First-principles data

## β-Si3N4(0001) with 6.0 F and 6.0 NH per nm², after adsorbing 5.3 HF per nm², reaction HF(g) → HF(surface, split or whole), 1.50 nm² cell
RPBE//r2SCAN+rVV10 results
remark: not checked against measurements; a rebuilt layer, which a real surface needn't reach
avg. reaction energy, zero to current coverage: -0.71 eV
mean energy change of the reaction on going from 4.0 nm⁻² to this coverage: -0.80 eV

## clean AlN(10-10) surface after uptake of 2.2 F atoms/nm², reaction F(g) → F(surface), in-plane supercell area: 0.93 nm2
rev-vdW-DF2//r2SCAN+rVV10 results
remark: not checked against measurements
avg. reaction energy, zero to current coverage: -4.87 eV

## hydroxylated wurtzite ZnO(0001) with 5.6 bridging OH per nm², after replacing 5.5 OH per nm² by F, reaction OH(surface) + 1/2 F2(g) → F(surface) + 1/2 O2(g) + 1/2 H2(g), in-plane supercell area: 1.08 nm2
rev-vdW-DF2//r2SCAN+rVV10 results
remark: not checked against measurements; the polar slab has an unscreened field
avg. reaction energy, zero to current coverage: -0.61 eV

## bare Ir(100) following hydrogen adsorption, 20.4 × 10¹⁴ cm⁻² H added, reaction 1/2 H2(g) → H(surface), in-plane supercell area: 1.18 nm2
RPBE//r2SCAN+rVV10 results
remark: r2SCAN+rVV10 missed its lab check
avg. reaction energy, zero to current coverage: -0.42 eV
mean energy change of the reaction on going from 13.6 nm⁻² to this coverage: -0.20 eV

## bare Ru(0001) following bromine adsorption, 11.9 × 10¹⁴ cm⁻² Br added, reaction 1/2 Br2(g) → Br(surface), in-plane supercell area: 0.76 nm2
RPBE//r2SCAN+rVV10 results
remark: r2SCAN+rVV10 missed its lab check; a rebuilt layer, which a real surface needn't reach
avg. reaction energy, zero to current coverage: -0.88 eV
mean energy change of the reaction on going from 7.9 nm⁻² to this coverage: 0.11 eV

## bare Ag(100) following chlorine adsorption, 18.1 × 10¹⁴ cm⁻² Cl added, reaction 1/2 Cl2(g) → Cl(surface), in-plane supercell area: 1.33 nm2
RPBE//r2SCAN+rVV10 results
remark: r2SCAN+rVV10 missed its lab check; a rebuilt layer, which a real surface needn't reach
avg. reaction energy, zero to current coverage: -0.98 eV
mean energy change of the reaction on going from 12.0 nm⁻² to this coverage: -0.98 eV

## hydroxyl-terminated MgO(111) slab (13.1 bridging OH/nm²) that has adsorbed 2.2 HF/nm², reaction HF(g) → HF(surface, split or whole), in-plane supercell area: 0.92 nm2
rev-vdW-DF2//r2SCAN+rVV10 results
remark: not checked against measurements; a rebuilt layer, which a real surface needn't reach
avg. reaction energy, zero to current coverage: -1.46 eV
mean energy change of the reaction on going from 1.1 nm⁻² to this coverage: -1.44 eV

## initially bare Cu(100), after adsorbing 15.8 N per nm², reaction 1/2 N2(g) → N(surface), 1.01 nm² cell
rev-vdW-DF2//r2SCAN+rVV10 results
remark: r2SCAN+rVV10 missed its lab check; a rebuilt layer, which a real surface needn't reach
avg. reaction energy, zero to current coverage: 0.86 eV
mean energy change of the reaction on going from 11.8 nm⁻² to this coverage: 0.94 eV

## initially bare Al(110), after adsorbing 6.7 S per nm², reaction H2S(g) → S(surface) + H2(g), 0.90 nm² cell
rev-vdW-DF2//r2SCAN+rVV10 results
remark: r2SCAN+rVV10 missed its lab check; a rebuilt layer, which a real surface needn't reach
avg. reaction energy, zero to current coverage: -1.85 eV

## monolayer H-terminated Si(110) (one H per top Si atom) after uptake of a further 4.8 H atoms per nm², reaction 1/2 H2(g) → H(surface), in-plane supercell area: 1.25 nm2
HSE06//r2SCAN+rVV10 results
remark: r2SCAN+rVV10 missed its lab check on metals; a rebuilt layer, which a real surface needn't reach
avg. reaction energy, zero to current coverage: 0.07 eV
mean energy change of the reaction on going from 3.2 nm⁻² to this coverage: 0.03 eV

## initially clean diamond(100)-(2×1) with symmetric dimers after adsorption of 19.8 H atoms per nm², reaction H(g) → H(surface), in-plane supercell area: 1.01 nm2
rev-vdW-DF2//r2SCAN+rVV10 results
remark: r2SCAN+rVV10 missed its lab check on metals; a rebuilt layer, which a real surface needn't reach; r2SCAN+rVV10's magnetism here may be an artefact
avg. reaction energy, zero to current coverage: -3.89 eV

## initially adsorbate-free anatase TiO2(101) with 5.2 × 10¹⁴ O atoms/cm² replaced, 2 Cl for each O, reaction O(surface) + Cl2(g) → 2 Cl(surface) + 1/2 O2(g), in-plane supercell area: 1.16 nm2
rev-vdW-DF2//r2SCAN+rVV10 results
remark: not checked against measurements
avg. reaction energy, zero to current coverage: 0.10 eV

## clean NiAl(110) surface after uptake of 1.1 S atoms/nm², reaction S(g) → S(surface), in-plane supercell area: 0.92 nm2
r2SCAN+rVV10 results
remark: this method missed its lab check
avg. reaction energy, zero to current coverage: -5.10 eV

## α-cristobalite SiO2(101) precovered with 4.9 F/nm², with a further 1.2 HF/nm² adsorbed, reaction HF(g) → HF(surface, split or whole), in-plane supercell area: 1.63 nm2
r2SCAN+rVV10 results
remark: not checked against measurements; a rebuilt layer, which a real surface needn't reach
avg. reaction energy, zero to current coverage: -0.51 eV
mean energy change of the reaction on going from 0.6 nm⁻² to this coverage: -0.55 eV

## (111) surface of cubic bixbyite In2O3, initially clean, following adsorption of 10.1 HF nm⁻², reaction HF(g) → HF(surface, split or whole), in-plane supercell area: 1.78 nm2
RPBE//r2SCAN+rVV10 results
remark: not checked against measurements; a rebuilt layer, which a real surface needn't reach
avg. reaction energy, zero to current coverage: -0.71 eV
mean energy change of the reaction on going from 6.8 nm⁻² to this coverage: -0.38 eV

## initially bare amorphous InGaZnO4, after replacing 6.0 O per nm² by 2 Cl each, reaction O(surface) + 2 HCl(g) → 2 Cl(surface) + H2O(g), 1.16 nm² cell
r2SCAN+rVV10 results
remark: not checked against measurements; a rebuilt layer, which a real surface needn't reach; one patch of a glass that a learned potential made
avg. reaction energy, zero to current coverage: -2.04 eV
mean energy change of the reaction on going from 3.4 nm⁻² to this coverage: -1.33 eV